DFT results

TiCo₆Ge₃Si₃ (#156), -3% biaxial strain parallel to (0001), zero out-of-plane strain
functional: GGA-PBE
net moment: 0.0 μB/atom

vanadium disulfide (VS₂), ultrathin sheet, using the NbS₂ cell parameters
functional: LDA
net moment: 0.3 μB/atom

La3YV4O16 (C222)
functional: r²SCAN
net moment: 0.0 μB/atom

ScMn₅Sn₂C₂ (#139)
functional: PW91
net moment: 1.6 μB/atom

Gd2AgC10 (Cmmm)
functional: PBE+U
net moment: 0.0 μB/atom

sodium iron trifluoride (NaFeF₃) (#63)
functional: PBE+U
net moment: 0.0 μB/atom

Gd₅Ga₂As (#38)
functional: PBE+U
net moment: 4.8 μB/atom

MnNbSe₄ (#187)
functional: rev-vdW-DF2
net moment: 0.4 μB/atom

PtIrAgCu (#156)
functional: r²SCAN
remark: doubtful
net moment: 0.2 μB/atom

Sr2NiMoO6 (Fm-3m)
functional: LAK
net moment: 0.2 μB/atom

Cs₄Ti₂S₅ (#8)
functional: GGA-PBEsol
net moment: 0.0 μB/atom

CsCrP₂Se₇ (#5), +0.5% [100] uniaxial strain
functional: GGA-PBE
net moment: 0.3 μB/atom